{"compound": "rhombohedral ordered Mg0.5Zn0.5HfPt2", "space_group": "R-3m, rhombohedral", "system": "[0001] axis strained by +2.4%, remaining dimensions unchanged", "method": "rev-vdW-DF2", "density of states within about 0.2 eV of the Fermi level [states/eV per atom]": 0.509}
{"compound": "ZnCu4In", "space_group": "F-43m", "system": "on the lattice of MgCu4In", "method": "vdW-DF-cx", "density of states within about 0.2 eV of the Fermi level [states/eV per atom]": 0.420}
{"compound": "orthorhombic SnCdSSe", "space_group": "Pmm2, orthorhombic", "method": "rVV10", "density of states within about 0.2 eV of the Fermi level [states/eV per atom]": 0.236}
{"compound": "Hg7Ag2", "space_group": "P-31m", "method": "DFT-LDA", "density of states within about 0.2 eV of the Fermi level [states/eV per atom]": 0.322}
{"compound": "cubic AlSrO3", "space_group": "Pm-3m, cubic", "system": "using the SrFeO3 cell parameters", "method": "r2SCAN+SOC", "density of states within about 0.2 eV of the Fermi level [states/eV per atom]": 0.741}
{"compound": "WRu2Al6", "space_group": "Fmmm", "method": "rVV10", "density of states within about 0.2 eV of the Fermi level [states/eV per atom]": 0.742}
{"compound": "monoclinic Ga2AgCuW4", "space_group": "Pm, monoclinic", "method": "HSE06 hybrid DFT", "density of states within about 0.2 eV of the Fermi level [states/eV per atom]": 0.382}
{"compound": "RuFeO3", "space_group": "R3c", "method": "r2SCAN meta-GGA", "density of states within about 0.2 eV of the Fermi level [states/eV per atom]": 0.443, "spin polarisation near the Fermi level [%]": 88.86, "largest spin moment on one atom [μB]": 3.789}
{"compound": "Ag2Cd2InGa", "space_group": "Pm", "system": "+2.4% biaxial strain in the (001) plane", "method": "DFT (PBEsol)", "density of states within about 0.2 eV of the Fermi level [states/eV per atom]": 0.325, "energy relative to the unstrained cell [meV/atom]": 6.161, "mean in-plane stress, positive in tension [GPa]": 2.067}
{"compound": "TiNbCo5Ni", "space_group": "Pmm2", "method": "DFT (PBEsol)", "density of states within about 0.2 eV of the Fermi level [states/eV per atom]": 1.040, "spin polarisation near the Fermi level [%]": -29.18, "largest spin moment on one atom [μB]": 0.847}
{"compound": "rhombohedral Cu4BeS5", "space_group": "R3m, rhombohedral", "method": "DFT (PBEsol)", "density of states within about 0.2 eV of the Fermi level [states/eV per atom]": 0.625}
{"compound": "C11b AlCr2", "space_group": "I4/mmm, tetragonal", "system": "ε_[100] = -1%, uniaxial", "method": "MS-B86bl", "density of states within about 0.2 eV of the Fermi level [states/eV per atom]": 0.758, "mean Fermi velocity [10⁵ m/s]": 3.102}
{"compound": "tetragonal Cu2Rh5Mn", "space_group": "I4/mmm, tetragonal", "method": "DFT (PBEsol)", "density of states within about 0.2 eV of the Fermi level [states/eV per atom]": 0.969, "spin polarisation near the Fermi level [%]": 24.58, "shear modulus (Hill average) [GPa]": 120.1, "Young's modulus (Hill average) [GPa]": 307.6, "elastic constant C11 [GPa]": 368.9, "elastic constant C12 [GPa]": 168.8}
{"compound": "NiPd2Fe", "space_group": "P4/mmm", "method": "r2SCAN meta-GGA", "density of states within about 0.2 eV of the Fermi level [states/eV per atom]": 0.624, "spin polarisation near the Fermi level [%]": -60.89, "shear modulus (Hill average) [GPa]": 79.38, "Young's modulus (Hill average) [GPa]": 209.3, "elastic constant C11 [GPa]": 265.1, "elastic constant C12 [GPa]": 145.5}
{"compound": "tetragonal Al2Cu4Y", "space_group": "I4/mmm, tetragonal", "method": "rSCAN", "density of states within about 0.2 eV of the Fermi level [states/eV per atom]": 0.359}
{"compound": "trigonal Sn2InAuCu", "space_group": "P3m1, trigonal", "method": "TM", "density of states within about 0.2 eV of the Fermi level [states/eV per atom]": 0.398}
{"compound": "tetragonal BiScBa2N6", "space_group": "P4/mmm, tetragonal", "system": "ε_[110] = +1.6%, uniaxial", "method": "HSE06 hybrid DFT", "density of states within about 0.2 eV of the Fermi level [states/eV per atom]": 0.790, "energy relative to the unstrained cell [meV/atom]": -1.566, "uniaxial stress, positive in tension [GPa]": -1.049}
{"compound": "Pd2CuSn4", "space_group": "R-3m", "system": "+3% biaxial strain in the (11-20) plane", "method": "r2SCAN+SOC", "density of states within about 0.2 eV of the Fermi level [states/eV per atom]": 0.368}
{"compound": "tetragonal CuZrMg2", "space_group": "I4/mmm, tetragonal", "method": "HSE12s", "density of states within about 0.2 eV of the Fermi level [states/eV per atom]": 0.345}
{"compound": "tetragonal Ru4CuNi2Pt", "space_group": "P4mm, tetragonal", "method": "HSE06 hybrid DFT", "density of states within about 0.2 eV of the Fermi level [states/eV per atom]": 0.787, "shear modulus (Hill average) [GPa]": 121.2, "Young's modulus (Hill average) [GPa]": 316.7, "elastic constant C11 [GPa]": 419.0, "elastic constant C12 [GPa]": 222.5, "elastic constant C13 [GPa]": 215.1}
{"compound": "tetragonal BiZnPd5", "space_group": "P4/mmm, tetragonal", "system": "+1% equibiaxial strain in (001)", "method": "r2SCAN meta-GGA", "remark": "doubtful", "density of states within about 0.2 eV of the Fermi level [states/eV per atom]": 0.549}
{"compound": "NiAs-type NbS", "system": "[1-100] axis strained by +3%, remaining dimensions unchanged", "method": "r2SCAN meta-GGA", "density of states within about 0.2 eV of the Fermi level [states/eV per atom]": 0.666, "mean Fermi velocity [10⁵ m/s]": 5.322, "energy relative to the unstrained cell [meV/atom]": 10.87, "uniaxial stress, positive in tension [GPa]": 7.215}
{"compound": "orthorhombic Cr2Sr2O5", "space_group": "Pmmm, orthorhombic", "system": "NM calculation", "method": "r2SCAN meta-GGA", "remark": "doubtful", "density of states within about 0.2 eV of the Fermi level [states/eV per atom]": 0.627}
{"compound": "tetragonal Cu2Ni5Ti", "space_group": "I4/mmm, tetragonal", "system": "-1.6% equibiaxial strain in (001)", "method": "r2SCAN meta-GGA", "remark": "doubtful: the average over energy may be far from the value at the Fermi level itself, and can even change the other way", "density of states within about 0.2 eV of the Fermi level [states/eV per atom]": 0.722}
{"compound": "tetragonal Nb2ZrN", "space_group": "P4/nmm, tetragonal", "method": "HSE12s", "density of states within about 0.2 eV of the Fermi level [states/eV per atom]": 0.620}
{"compound": "HfTiNbSn", "space_group": "P4mm", "system": "+0.8% biaxial strain in the (001) plane", "method": "TASK", "density of states within about 0.2 eV of the Fermi level [states/eV per atom]": 0.577, "mean Fermi velocity [10⁵ m/s]": 4.260}
{"compound": "tetragonal NiMnCoFe3", "space_group": "P4mm, tetragonal", "system": "-1.6% equibiaxial strain in (001)", "method": "optB86b-vdW", "density of states within about 0.2 eV of the Fermi level [states/eV per atom]": 1.395, "spin polarisation near the Fermi level [%]": -29.13, "largest spin moment on one atom [μB]": 2.654}
{"compound": "rhombohedral Y3C2", "space_group": "R-3m, rhombohedral", "system": "5 GPa", "method": "DFT (PBEsol)", "density of states within about 0.2 eV of the Fermi level [states/eV per atom]": 0.437}
{"compound": "trigonal Al6Cu3Ag", "space_group": "P3m1, trigonal", "method": "WC", "density of states within about 0.2 eV of the Fermi level [states/eV per atom]": 0.265}
{"compound": "tetragonal Sn4CuPt3Ba2", "space_group": "P-4m2, tetragonal", "system": "ε_[001] = +3%, uniaxial", "method": "HSE06 hybrid DFT", "density of states within about 0.2 eV of the Fermi level [states/eV per atom]": 0.426, "energy relative to the unstrained cell [meV/atom]": 4.971, "uniaxial stress, positive in tension [GPa]": 2.275}
{"compound": "tetragonal TaHfBa2O6", "space_group": "P4/mmm, tetragonal", "system": "+2% equibiaxial strain in (110)", "method": "BEEF-vdW", "density of states within about 0.2 eV of the Fermi level [states/eV per atom]": 0.268, "energy relative to the unstrained cell [meV/atom]": 11.10, "mean in-plane stress, positive in tension [GPa]": 6.140}
{"compound": "Mo2RhCo", "space_group": "P4/mmm", "method": "r2SCAN meta-GGA", "density of states within about 0.2 eV of the Fermi level [states/eV per atom]": 0.526, "mean Fermi velocity [10⁵ m/s]": 6.244, "shear modulus (Hill average) [GPa]": 138.6, "Young's modulus (Hill average) [GPa]": 357.0, "elastic constant C11 [GPa]": 383.6, "elastic constant C12 [GPa]": 263.1}